DFT results

We ran MS-PBEl on V$_{5}$Ga$_{4}$ in I4/mmm, #139 (remark: doubtful: it includes the strain energy of another functional's geometry) and found that its formation energy is -0.2 eV per atom.